Task: estimate the harmonic transition-state theory on rev-vdW-DF2 result for Me-amd ligand loss from RuO(Me-amd)* to give RuO* and Me-amd* on the (10-15) surface of ruthenium (Me-amd: N,N'-dimethylacetamidinate) (remark: this method missed its lab check on barriers; the barrier may be too low, as DFT didn't follow the whole path).
Answer: log10 of the forward rate constant in s⁻¹ at 200 °C 5.2, log10 of the forward rate constant in s⁻¹ at 300 °C 6.6, log10 of the forward rate constant in s⁻¹ at 400 °C 7.6 and base-10 logarithm of the per-site reverse rate constant in s⁻¹ at 300 °C and unit coverages 2.5

Q: What does harmonic transition-state theory on RPBE//rev-vdW-DF2 give for the surface reaction CO(ads) → C(ads) + O(ads) on Mo(110) with CO preadsorbed at a coverage of 12.5 nm⁻² (cell cross-section 1.12 nm^2) (remark: the barrier may be too high, as the path starts above the reactants' lowest state)?
A: The log10 of the forward rate constant in s⁻¹ at 200 °C is -7.4, the log10 of the forward rate constant in s⁻¹ at 300 °C is -3.9, the log10 of the forward rate constant in s⁻¹ at 400 °C is -1.5, the base-10 logarithm of the per-site reverse rate constant in s⁻¹ at 300 °C and unit coverages is -5.6 and the log10 γ (reaction probability per gas-phase collision with the surface, no blocking by the layer, 300 °C) is -21.3.

Task: estimate the harmonic transition-state theory on r2SCAN+rVV10//rev-vdW-DF2 result for H transfer from adsorbed CHCHCHCHCH to the Ni/Si-terminated NiSi(010) surface (unit cell with b < a < c) to give CHCHCHCCH* and H* (remark: the same calculation in rev-vdW-DF2 missed its lab check on barriers; the surface itself rearranges).
Answer: log10 of the forward rate constant in s⁻¹ at 200 °C 1.9, log10 of the forward rate constant in s⁻¹ at 300 °C 4.0 and log10 of the forward rate constant in s⁻¹ at 400 °C 5.5

Task: estimate the harmonic transition-state theory on rev-vdW-DF2 result for the reaction cyclo[CH(SiH3)CHCHCHCH]* → cyclo[CH(SiH2)CHCHCHCH]* + H* on Si-terminated hexagonal MoSi2(10-11) (remark: this method missed its lab check on barriers; the saddle is mainly another motion than the bond's breaking).
Answer: log10 of the forward rate constant in s⁻¹ at 200 °C 5.7, log10 of the forward rate constant in s⁻¹ at 300 °C 6.7, log10 of the forward rate constant in s⁻¹ at 400 °C 7.4, base-10 logarithm of the per-site reverse rate constant in s⁻¹ at 300 °C and unit coverages -1.1 and common logarithm of the reaction probability per molecule striking the surface from the gas at 300 °C -1.3

Q: What does harmonic transition-state theory on rev-vdW-DF2 give for CH2CH(C)O(a) → CHCH(C)O(a) + H(a) on the Rh(211) facet (remark: this method missed its lab check on barriers)?
A: The log10 of the forward rate constant in s⁻¹ at 200 °C is 4.9, the log10 of the forward rate constant in s⁻¹ at 300 °C is 6.4, the log10 of the forward rate constant in s⁻¹ at 400 °C is 7.4 and the base-10 logarithm of the per-site reverse rate constant in s⁻¹ at 300 °C and unit coverages is 6.9.

Q: What does harmonic transition-state theory on optB88-vdW//rev-vdW-DF2 give for the dissociation of Ta(NH3)Cl3* into Ta(NH2)Cl3* and H* on N-terminated ε-TaN(10-11) (remark: the same calculation in rev-vdW-DF2 missed its lab check on barriers; further bonds break past the saddle)?
A: The log10 of the forward rate constant in s⁻¹ at 200 °C is 6.3, the log10 of the forward rate constant in s⁻¹ at 300 °C is 7.3, the log10 of the forward rate constant in s⁻¹ at 400 °C is 8.1 and the base-10 logarithm of the per-site reverse rate constant in s⁻¹ at 300 °C and unit coverages is -4.2.

Q: What does harmonic transition-state theory on rev-vdW-DF2 give for the elementary step W(OH)* + * → WO* + H* on tetragonal WSi2(112) with Si termination (remark: this method missed its lab check on barriers; the barrier may be too low, as DFT didn't follow the whole path)?
A: The log10 of the forward rate constant in s⁻¹ at 200 °C is 0.5, the log10 of the forward rate constant in s⁻¹ at 300 °C is 2.6, the log10 of the forward rate constant in s⁻¹ at 400 °C is 4.0 and the base-10 logarithm of the per-site reverse rate constant in s⁻¹ at 300 °C and unit coverages is -1.3.

Q: What does harmonic transition-state theory on optB88-vdW//rev-vdW-DF2 give for the reaction of adsorbed Mo(NH2)Br3 to form adsorbed Mo(HBr)(NH)Br2 at the molybdenum/nitrogen-terminated (001) face of beta-phase Mo2N (remark: the same calculation in rev-vdW-DF2 missed its lab check on barriers)?
A: The log10 of the forward rate constant in s⁻¹ at 200 °C is -15.3, the log10 of the forward rate constant in s⁻¹ at 300 °C is -10.2, the log10 of the forward rate constant in s⁻¹ at 400 °C is -6.5 and the base-10 logarithm of the reverse reaction rate constant in s⁻¹ at 300 °C is 8.3.

Q: What does harmonic transition-state theory on optB88-vdW//rev-vdW-DF2 give for the decomposition of adsorbed Ru(CH3C(CH2)CH3)Cl3 into adsorbed RuCl3 and adsorbed CH3C(CH2)CH3 on the Al-terminated (100) surface of RuAl (remark: the same calculation in rev-vdW-DF2 missed its lab check on barriers; only an estimate, as no saddle converged)?
A: The log10 of the forward rate constant in s⁻¹ at 200 °C is 3.3, the log10 of the forward rate constant in s⁻¹ at 300 °C is 5.5 and the log10 of the forward rate constant in s⁻¹ at 400 °C is 7.0.

Task: estimate the harmonic transition-state theory on RPBE//rev-vdW-DF2 result for the reaction SiBr2Cl* → SiBr2* + Cl* on Si-terminated TiSi(210) (axes b < c < a).
Answer: log10 of the forward rate constant in s⁻¹ at 200 °C 10.7, log10 of the forward rate constant in s⁻¹ at 300 °C 11.0, log10 of the forward rate constant in s⁻¹ at 400 °C 11.3 and base-10 logarithm of the per-site reverse rate constant in s⁻¹ at 300 °C and unit coverages 9.9

Task: estimate the harmonic transition-state theory on rev-vdW-DF2 result for the reaction CHCHCHCHCHO* → CHCHCHCCHO* + H* on Ir(111) (remark: this method missed its lab check on barriers).
Answer: log10 of the forward rate constant in s⁻¹ at 200 °C 9.2, log10 of the forward rate constant in s⁻¹ at 300 °C 10.0, log10 of the forward rate constant in s⁻¹ at 400 °C 10.5 and base-10 logarithm of the per-site reverse rate constant in s⁻¹ at 300 °C and unit coverages 6.5

Task: estimate the harmonic transition-state theory on r2SCAN+rVV10//rev-vdW-DF2 result for AlH2(N(CH3)3)* decomposition to AlH2* and N(CH3)3* over Ni(111) (remark: the same calculation in rev-vdW-DF2 missed its lab check on barriers; only an estimate, as no saddle converged; a reactant or product has no intact minimum; further bonds break past the saddle).
Answer: log10 of the forward rate constant in s⁻¹ at 200 °C 1.0, log10 of the forward rate constant in s⁻¹ at 300 °C 2.9 and log10 of the forward rate constant in s⁻¹ at 400 °C 4.2

Q: What does harmonic transition-state theory on RPBE//rev-vdW-DF2 give for the cleavage of adsorbed CH3CH2CH2CH3 into adsorbed CH3CH2CH2CH2 and one H adatom on the Si-terminated (021) face of TiSi2 in the C49 structure (lattice constants ordered a < c < b) (remark: the reactant is unbound in this method, so this means little)?
A: The log10 of the forward rate constant in s⁻¹ at 200 °C is -8.3, the log10 of the forward rate constant in s⁻¹ at 300 °C is -4.9 and the log10 of the forward rate constant in s⁻¹ at 400 °C is -2.5.

Q: What does harmonic transition-state theory on rev-vdW-DF2 give for the reaction SiClF2* → SiF2* + Cl* on Co/Si-terminated CoSi(100) (remark: this method missed its lab check on barriers)?
A: The log10 of the forward rate constant in s⁻¹ at 200 °C is 11.6, the log10 of the forward rate constant in s⁻¹ at 300 °C is 11.8, the log10 of the forward rate constant in s⁻¹ at 400 °C is 12.0 and the base-10 logarithm of the per-site reverse rate constant in s⁻¹ at 300 °C and unit coverages is 12.7.

Q: What does harmonic transition-state theory on r2SCAN+rVV10//rev-vdW-DF2 give for NH3* + I* → NH2* + HI* on the Si-terminated IrSi(011) surface (b < a < c) (remark: the same calculation in rev-vdW-DF2 missed its lab check on barriers)?
A: The log10 of the site-normalized forward rate constant in s⁻¹ at unit coverages, 200 °C is -3.2, the log10 of the site-normalized forward rate constant in s⁻¹ at unit coverages, 300 °C is -0.3, the log10 of the site-normalized forward rate constant in s⁻¹ at unit coverages, 400 °C is 1.8 and the base-10 logarithm of the per-site reverse rate constant in s⁻¹ at 300 °C and unit coverages is 10.9.

Task: estimate the harmonic transition-state theory on optB88-vdW//rev-vdW-DF2 result for the AlH2 + NiCl2 → AlH2Cl + NiCl reaction with all species adsorbed on Al/Ni-terminated NiAl(110) (remark: the same calculation in rev-vdW-DF2 missed its lab check on barriers; the saddle is only one stage's, and another may be higher; DFT didn't follow the whole path).
Answer: log10 of the site-normalized forward rate constant in s⁻¹ at unit coverages, 200 °C 10.9, log10 of the site-normalized forward rate constant in s⁻¹ at unit coverages, 300 °C 11.2, log10 of the site-normalized forward rate constant in s⁻¹ at unit coverages, 400 °C 11.4 and base-10 logarithm of the per-site reverse rate constant in s⁻¹ at 300 °C and unit coverages 8.5

Q: What does harmonic transition-state theory on rev-vdW-DF2 give for CH3NHCHCH2(a) → CH3NHCCH2(a) + H(a) on the Co(0001) facet (remark: this method missed its lab check on barriers)?
A: The log10 of the forward rate constant in s⁻¹ at 200 °C is 9.4, the log10 of the forward rate constant in s⁻¹ at 300 °C is 10.1, the log10 of the forward rate constant in s⁻¹ at 400 °C is 10.6, the base-10 logarithm of the per-site reverse rate constant in s⁻¹ at 300 °C and unit coverages is 8.6 and the common logarithm of the reaction probability per molecule striking the surface from the gas at 300 °C is 0.0.

Task: estimate the harmonic transition-state theory on RPBE//rev-vdW-DF2 result for the dissociation step *AlH(CH3)2 → *AlH(CH3) + *CH3 on the Al-terminated (001) facet of theta-phase CuAl2.
Answer: log10 of the forward rate constant in s⁻¹ at 200 °C 8.5, log10 of the forward rate constant in s⁻¹ at 300 °C 9.0, log10 of the forward rate constant in s⁻¹ at 400 °C 9.4, base-10 logarithm of the per-site reverse rate constant in s⁻¹ at 300 °C and unit coverages 7.4 and common logarithm of the reaction probability per molecule striking the surface from the gas at 300 °C -0.4

Q: What does harmonic transition-state theory on RPBE//rev-vdW-DF2 give for CHCHCCH(a) → CHCHCC(a) + H(a) on CoSi2(110)-Co/Si?
A: The log10 of the forward rate constant in s⁻¹ at 200 °C is -4.0, the log10 of the forward rate constant in s⁻¹ at 300 °C is -0.9, the log10 of the forward rate constant in s⁻¹ at 400 °C is 1.3 and the base-10 logarithm of the per-site reverse rate constant in s⁻¹ at 300 °C and unit coverages is 7.2.

Q: What does harmonic transition-state theory on r2SCAN+rVV10//rev-vdW-DF2 give for Cl atom transfer from adsorbed SiBrCl2 to the Si-terminated TaSi2(10-12) surface, leaving SiBrCl* (remark: the same calculation in rev-vdW-DF2 missed its lab check on barriers)?
A: The log10 of the forward rate constant in s⁻¹ at 200 °C is 11.6, the log10 of the forward rate constant in s⁻¹ at 300 °C is 11.7, the log10 of the forward rate constant in s⁻¹ at 400 °C is 11.9 and the base-10 logarithm of the per-site reverse rate constant in s⁻¹ at 300 °C and unit coverages is 9.1.

Task: estimate the harmonic transition-state theory on RPBE//rev-vdW-DF2 result for Al–F scission in adsorbed Al(N(CH3)2)2F yielding surface-bound Al(N(CH3)2)2 and F fragments on Al/Ir-terminated IrAl(110).
Answer: log10 of the forward rate constant in s⁻¹ at 200 °C 4.7, log10 of the forward rate constant in s⁻¹ at 300 °C 6.3, log10 of the forward rate constant in s⁻¹ at 400 °C 7.4, base-10 logarithm of the per-site reverse rate constant in s⁻¹ at 300 °C and unit coverages 11.8 and common logarithm of the reaction probability per molecule striking the surface from the gas at 300 °C -1.8

Task: estimate the harmonic transition-state theory on optB88-vdW//rev-vdW-DF2 result for SiCl2CH3 dissociation into CH3 and SiCl2 on the Si-terminated (011) surface of MnP-type RhSi (lattice axes b < a < c) (remark: the same calculation in rev-vdW-DF2 missed its lab check on barriers).
Answer: log10 of the forward rate constant in s⁻¹ at 200 °C 2.9, log10 of the forward rate constant in s⁻¹ at 300 °C 4.6, log10 of the forward rate constant in s⁻¹ at 400 °C 5.8 and base-10 logarithm of the per-site reverse rate constant in s⁻¹ at 300 °C and unit coverages -0.2

Task: estimate the harmonic transition-state theory on rev-vdW-DF2 result for the ScBr3 + AlCl2 → AlBrCl2 + ScBr2 reaction with all species adsorbed on Al/Sc-terminated Al3Sc(111) (remark: this method missed its lab check on barriers; the barrier may be too low, as DFT didn't follow the whole path).
Answer: log10 of the site-normalized forward rate constant in s⁻¹ at unit coverages, 200 °C 4.0, log10 of the site-normalized forward rate constant in s⁻¹ at unit coverages, 300 °C 5.7, log10 of the site-normalized forward rate constant in s⁻¹ at unit coverages, 400 °C 6.8 and base-10 logarithm of the per-site reverse rate constant in s⁻¹ at 300 °C and unit coverages 13.1

Task: estimate the harmonic transition-state theory on rev-vdW-DF2 result for the reaction Al(CH3CH(CH2)CH3)2F* → Al(CH3CH(CH2)CH3)2* + F* on Al-terminated Al3Ta(110) (remark: this method missed its lab check on barriers).
Answer: log10 of the forward rate constant in s⁻¹ at 200 °C 6.9, log10 of the forward rate constant in s⁻¹ at 300 °C 8.1, log10 of the forward rate constant in s⁻¹ at 400 °C 8.9, base-10 logarithm of the per-site reverse rate constant in s⁻¹ at 300 °C and unit coverages 12.9 and common logarithm of the reaction probability per molecule striking the surface from the gas at 300 °C 0.0

Q: What does harmonic transition-state theory on RPBE//rev-vdW-DF2 give for the reaction PH2* → PH* + H* on Ni-terminated δ-Ni2Si(100) (axes b < a < c)?
A: The log10 of the forward rate constant in s⁻¹ at 200 °C is 8.2, the log10 of the forward rate constant in s⁻¹ at 300 °C is 9.1, the log10 of the forward rate constant in s⁻¹ at 400 °C is 9.7 and the base-10 logarithm of the per-site reverse rate constant in s⁻¹ at 300 °C and unit coverages is 10.2.

Task: estimate the harmonic transition-state theory on optB88-vdW//rev-vdW-DF2 result for the reaction Si(CH3)3(N(C(CH3)(NCH(CH3)2))(CH(CH3)2))* → Si(CH3)2(N(C(CH3)(NCH(CH3)2))(CH(CH3)2))* + CH3* on Cu(111) (remark: the same calculation in rev-vdW-DF2 missed its lab check on barriers; the surface itself rearranges).
Answer: log10 of the forward rate constant in s⁻¹ at 200 °C -11.7, log10 of the forward rate constant in s⁻¹ at 300 °C -7.8, log10 of the forward rate constant in s⁻¹ at 400 °C -5.0, base-10 logarithm of the per-site reverse rate constant in s⁻¹ at 300 °C and unit coverages -2.7 and common logarithm of the reaction probability per molecule striking the surface from the gas at 300 °C -16.2

Q: What does harmonic transition-state theory on rev-vdW-DF2 give for Al(C2H5)3I dissociation into Al(C2H5)2I and C2H5 on the Al-terminated (110) surface of γ-TiAl (remark: this method missed its lab check on barriers)?
A: The log10 of the forward rate constant in s⁻¹ at 200 °C is 7.2, the log10 of the forward rate constant in s⁻¹ at 300 °C is 8.1, the log10 of the forward rate constant in s⁻¹ at 400 °C is 8.8 and the base-10 logarithm of the per-site reverse rate constant in s⁻¹ at 300 °C and unit coverages is 5.0.

Task: estimate the harmonic transition-state theory on rev-vdW-DF2 result for H atom transfer from adsorbed CH2N to the Al-terminated Al3Ti(110) surface, leaving HCN* (remark: this method missed its lab check on barriers).
Answer: log10 of the forward rate constant in s⁻¹ at 200 °C 2.1, log10 of the forward rate constant in s⁻¹ at 300 °C 4.0, log10 of the forward rate constant in s⁻¹ at 400 °C 5.3 and base-10 logarithm of the per-site reverse rate constant in s⁻¹ at 300 °C and unit coverages 8.5

Task: estimate the harmonic transition-state theory on r2SCAN+rVV10//rev-vdW-DF2 result for the CH3CH(CH2)CH3 detachment step on Al–Rh-terminated RhAl(110) (AlCp(CH3CH(CH2)CH3)2* → AlCp(CH3CH(CH2)CH3)* + CH3CH(CH2)CH3*) (remark: the same calculation in rev-vdW-DF2 missed its lab check on barriers).
Answer: log10 of the forward rate constant in s⁻¹ at 200 °C 8.1, log10 of the forward rate constant in s⁻¹ at 300 °C 8.8, log10 of the forward rate constant in s⁻¹ at 400 °C 9.3, base-10 logarithm of the per-site reverse rate constant in s⁻¹ at 300 °C and unit coverages 6.3 and common logarithm of the reaction probability per molecule striking the surface from the gas at 300 °C 0.0

Q: What does harmonic transition-state theory on optB88-vdW//rev-vdW-DF2 give for SiICH3* → CH3* + SiI* on Si-terminated NbSi2(10-12) (remark: the same calculation in rev-vdW-DF2 missed its lab check on barriers; the surface itself rearranges)?
A: The log10 of the forward rate constant in s⁻¹ at 200 °C is 0.3, the log10 of the forward rate constant in s⁻¹ at 300 °C is 2.4 and the log10 of the forward rate constant in s⁻¹ at 400 °C is 3.8.